Task: estimate the DFT (r2SCAN) result for Sc2In2Ti3N4 (R-3m).
Answer: mean atomic volume 13.1 Å^3/atom

Task: estimate the DFT (r2SCAN) result for barium hydroxybromide (Ba(OH)Br) (Pnma).
Answer: mean atomic volume 21.9 Å^3/atom

Q: What does optB86b-vdW give for PbSbF9 (C2/c)?
A: The mean atomic volume is 14.5 Å^3/atom.

Q: What does hybrid DFT (HSE06) give for Th3O4NF (P3m1)?
A: The mean atomic volume is 14.8 Å^3/atom.